{"formula": "Ge2S2TeSe", "case": "sheet, -1.6% biaxial strain in its plane", "xc": "r2SCAN meta-GGA", "DOS within ~0.2 eV of E_F [states/eV per atom]": 0.292}
{"formula": "GeSi3", "sg": "R3m", "case": "+1.2% biaxial strain in the (0001) plane", "xc": "MACE-MPA-0 (machine-learned potential)", "softest optical mode frequency at q = 0 (negative if unstable) [cm⁻¹]": 106.1}